First-principles data

We ran DFT (PBEsol) on (Zn, Ge)-codoped w-GaN with Zn on 4.17% and Ge on 4.17% of cation sites (zero stress, one Ga<sub>44</sub>Zn<sub>2</sub>Ge<sub>2</sub>N<sub>48</sub> special quasirandom structure (SQS)) (remark: not checked against measurements) and found that its lattice parameter a is 3.183 Å and its c lattice parameter is 5.188 Å.
When Ti-substituted Pca2₁ ZrO<sub>2</sub>, 6.25% of cation sites ((001) film, +1% biaxial strain, one Zr<sub>30</sub>Ti<sub>2</sub>O<sub>64</sub> SQS) is calculated with r2SCAN meta-GGA (remark: not checked against measurements), the lattice parameter a is 5.341 Å, the lattice constant b is 5.103 Å and the c lattice parameter is 5.060 Å.